When ScSb$_{3}$Ga$_{4}$O$_{12}$ [P2] is calculated with DFT-r2SCAN (remark: doubtful: the cell and its end members may not have kept one structure), the energy of mixing from ScGaO3 and SbGaO3 in the Pcca structure is 18.14 meV/atom.